Crystal  Space group  System  Functional  Total spin magnetic moment of the cell [Bohr magnetons]  max. atomic spin moment m_s [Bohr magnetons]
Mg2ZnO3  P-6m2  Au substituting for Mg (site 3 of 3), 1 in 16  r2SCAN meta-GGA  1  0.464